Calculated properties

HSE06 predicts that ScInTeO6 [P321] has a computed band gap of 4.79 eV.

r²SCAN predicts that the interface between PbPt and alumina (remark: a learned potential made the glass; this method failed a lab check: effective work function on HfO₂) has an effective work function of 4.04 eV.